Within DFT (PBE), cubic perovskite potassium nickel trifluoride ((001) biaxial strain, ε = +0.75%) (remark: not the ground state) is found to have a largest atomic spin magnetic moment of 1.680 Bohr magnetons, a strain-induced change in total energy of 0.663 meV atom⁻¹ and a mean in-plane stress (negative in compression) of 1.089 GPa. In experiments on unstrained KNiF3 (perovskite, Pm-3m), the ordered moment is 1.9 μB (for Ni, neutron diffraction).
magnesium sulfide in No. 186 was studied in DFT (PBE), where its calculated lowest direct bandgap equals 3.388 eV.
Within DFT (PBE), Mo2Ni3Sn in No. 194 is found to have a cell volume per atom of 13.8 Å³/atom.
WSn2 in No. 181 was studied in SevenNet-0 (machine-learned potential) (remark: without LO-TO splitting), where its highest Γ-point phonon frequency equals 180 1/cm.
TiTaC in No. 156 was studied in r2SCAN meta-GGA (remark: without LO-TO splitting), where its highest Γ-point phonon frequency equals 626 1/cm.
indium monotelluride in No. 12 was studied in PBE+D3(BJ), where its lowest optical-branch frequency at the BZ center (negative for an imaginary mode) equals 41.98 1/cm.
Within DFT (PBEsol), Mg3MnO4 in C2/m (+0.75% uniaxial strain along [001]) is found to have a distance from magnesium to the furthest atom in its first coordination sphere of 2.144 Å and an average transverse strain of -0.171 %.
Within r2SCAN meta-GGA, HfWO5 in No. 26 (in the unit cell of TiWO5) (remark: doubtful) is found to have an electron effective mass m* of 4.25 m0.
Within GFN1-xTB (tight binding), ordered PbSe0.5Te0.5 in No. 10 (ordered P2/m structure) is found to have a relative energy E_rel (reference: Pm ordering) of 1.276 meV atom⁻¹.
Sn2Si4C3Ge3 in No. 156 was studied in rev-vdW-DF2, where its average DOS within approximately ±0.4 eV of the Fermi level equals 0.180 states/eV per atom.
Within rev-vdW-DF2, W3Ag in No. 10 (P = 5 GPa) is found to have a cell volume per atom of 15.9 Å³/atom.
Within DFT-LDA, CdSnGe2O7 in No. 5 (-1% [100] uniaxial strain) is found to have an electron effective mass m* of 0.24 m0.
zinc-blende Si0.5Ge0.5 was studied in DFT (PBEsol), where its cell volume per atom equals 21.5 Å³/atom.
Within vdW-DF-C09, NiAg2Cu4 in No. 107 ((001) biaxial strain, ε = -3%) is found to have a cell volume per atom of 12.6 Å³/atom.
W2MoTaS8 in No. 187 was studied in r2SCAN meta-GGA (remark: doubtful), where its average DOS within approximately ±0.4 eV of the Fermi level equals 0.169 states/eV per atom.
SnSi3CGe3 in No. 8 was studied in DFT (PBE), where its cell volume per atom equals 20.3 Å³/atom.